Simulation summary

We ran HSE06 on r2SCAN geometries on Co migration by the vacancy mechanism in Ta2AlC [P63/mmc] (on Al's site, paired with a vacancy of Al) (remark: not checked against measurements; a lower path may be missing; a hybrid on so coarse a k-mesh is unreliable in a metal; activation energies built on it missed their lab check) and found that its migration energy in the (001) plane is 0.95 eV and its maximum saddle-point energy of the dopant-moving jumps, with the lowest dopant–vacancy pair as zero is 0.95 eV.